Computed values

PBEsol with the coupling to phonons, with spin-orbit coupling run on PoTh (space group Pm-3m) finished: electronic specific heat coefficient γ including spin-orbit coupling = 2.46 mJ/(mol K²)
PBEsol with the coupling to phonons, with spin-orbit coupling run on AgLi₂Pb (space group F-43m) finished: electronic specific heat coefficient γ including spin-orbit coupling = 3.80 mJ/(mol K²)
PBEsol with the coupling to phonons, with spin-orbit coupling run on CsCl-type LiTl finished: electronic specific heat coefficient γ including spin-orbit coupling = 2.32 mJ/(mol K²)
PBEsol with the coupling to phonons, with spin-orbit coupling run on MgRa₂ (space group I4/mmm) finished: electronic specific heat coefficient γ including spin-orbit coupling = 9.71 mJ/(mol K²)
PBEsol with the coupling to phonons, with spin-orbit coupling run on PbNbS2 (space group P-6m2) finished: electronic specific heat coefficient γ including spin-orbit coupling = 4.96 mJ/(mol K²)
PBEsol with the coupling to phonons, with spin-orbit coupling run on BaBi₄La₃ (space group Pm-3m) finished: electronic specific heat coefficient γ including spin-orbit coupling = 11.71 mJ/(mol K²)